Computed values

PBEsol on r2SCAN+rVV10 geometries gives an interstitial O defect at the 180° domain wall lying on (100) in the polar Pca21 phase of HfO2 (tetragonal mode flipped across the wall, polar layers aligned, charge state -2, fractional position (0, 0, 0.5) in the non-polar parent cell, 1 defect per 51 Å² of wall) (remark: not checked against measurements; the interstitial leaves its cage as the wall passes; the defect changes its form as the wall passes; uncorrected for its images' field, which can attract the wall) a size of its energy difference between the two domains of 0.001 eV.